Calculated properties

[r2SCAN+U] rhombohedral FeF3 [R-3c], (01-12) surface: ionization potential (IP) = 9.60 eV
[r2SCAN meta-GGA] Sn2GeO6 [P42/mnm, tetragonal], temperature: 300: largest principal value of the r2SCAN BTE lattice thermal conductivity tensor at 300 K = 31.86 W m-1 K-1, isotope-pure κ_ph at T = 300 K, averaged over directions (BTE, r2SCAN) = 29.95 W m-1 K-1, four-phonon contribution to the total scattering rate of heat-carrying phonons at 300 K (BTE, r2SCAN) = 2.8 %, Λ at κ_cum/κ_L = 0.5 (r2SCAN phonon BTE, 300 K) = 79.8 nm, lattice thermal conductivity κ_a at 300 K from r2SCAN BTE calculations = 26.92 W m-1 K-1, lattice thermal cond. κ_latt ∥ b (T = 300 K, r2SCAN, Boltzmann eq.) = 26.92 W m-1 K-1
[r2SCAN meta-GGA] Pa2BeB10 [Pbam, orthorhombic]: min. optical phonon freq. = 82 cm-1, ω_max(Γ) without LO-TO splitting = 1273 cm-1, RMS phonon frequency = 645 cm-1
[r2SCAN meta-GGA] ZnGa2GeN4 [Pc, monoclinic]: enthalpy of formation = -0.47 eV per atom